DFT results

r2SCAN+rVV10 predicts that La2SnBr2 in R-3m has a hole mass (harmonic mean over directions) of 0.654 m_e.
PET-OMat-S (machine-learned potential) gives tetragonal Ga2Ag2La in I4/mmm, No. 139 (remark: without LO-TO splitting) a top optical phonon of 215 cm⁻¹.
PBEsol gives tetragonal Al2CoNi2MnTi2 in P-4m2, No. 115 a volume of 12.2 Å³ per atom.
WC predicts that Sc5Sb4Se in I4/m has a density of states within about 0.2 eV of the Fermi level of 0.281 states/eV per atom.